Computed values

| Crystal | Space group | Functional | Lattice thermal conductivity at room temperature from the Slack model [W/m-K] |
|---|---|---|---|
| CuTe2Y | P3m1 | Slack's formula on r²SCAN's elastic constants | 5.1 |
| Ga2Se2SnTe | P3m1 | Slack's formula on r²SCAN+rVV10's elastic constants | 1.4 |